Simulation summary

1T-HfTe2 (P-3m1) was studied in HISS, where its DOS within ~0.4 eV of E$_{F}$ equals 0.079 states/eV per atom. Within PET-OMat-S (machine-learned potential), WCoGe$_{2}$Si$_{2}$ (P4/mmm, No. 123) is found to have a bulk elastic modulus of 162 GPa. The (010) surface of Pd6AuSb2 (C2/m) (6.2 Å film) was studied in rev-vdW-DF2, where its WF equals 4.95 eV. Within LDA, NaCuZnSnS$_{4}$ (I-4, No. 82) is found to have an atomic volume of 21.0 Å3/atom. Bromine substituting for tellurium (next to 2 Mo and 1 Re) in Mo$_{2}$VReTe$_{8}$ (Pmm2, No. 25) (with 12.5% bromine) was studied in HSE06 (remark: doubtful), where its net spin magnetic moment per cell equals 0.332 Bohr magnetons and its largest atomic spin magnetic moment equals 1.631 Bohr magnetons. Sn$_{3}$Ge$_{3}$S$_{4}$Te$_{2}$ (Cm, No. 8) was studied in PET-OMat-S (machine-learned potential), where its Θ$_{D}$ (elastic) equals 193.4 K. Ca$_{2}$Ir$_{2}$In (P4/mbm, No. 127) was studied in PBEsol, where its atomic volume equals 21.3 Å3/atom. A (010) slab of MgSc$_{3}$Zn (Cmcm, No. 63) (9.5 Å thick) was studied in r2SCAN, where its theoretical energy band gap equals 0.00 eV. Within r2SCAN, a (11-20) slab of SrCa$_{2}$Zn$_{2}$Si$_{2}$ (R-3m, No. 166) (10.4 Å thick) is found to have a surface energy per unit area of 0.97 J m⁻². A neutral Y interstitial in YLuSc2O6 (R3) (40-atom cell, from the pure elements) was studied in PBEsol, where its formation enthalpy equals 4.47 eV. Within r2SCAN+SOC, a (110) slab of Zr$_{2}$VN$_{2}$ (C2/m, No. 12) (12.3 Å thick) is found to have a WF of 2.88 eV. Within SG4, a (001) slab of InI$_{2}$ (Pnna, No. 52) (11.0 Å thick) is found to have an electron affinity of 3.84 eV. The (010) surface of CsZnInP2 (C2/m) (6.2 Å film) was studied in HSE06, where its electron affinity equals 3.37 eV. A (001) slab of PdCu$_{2}$ (I4/mmm, No. 139) (8.9 Å thick) was studied in PBEsol, where its surface energy per unit area equals 1.96 J m⁻². Within HSE06, NiAgZn4 (C2/m) (remark: doubtful: it includes the strain energy of another functional's geometry) is found to have a formation energy of -0.10 eV/atom. Osmium substituting for iron in Hf$_{4}$FePt (P4/mcc, No. 124) (sublattice concentration 1/4) was studied in PBEsol, where its substitutional energy equals -0.29 eV.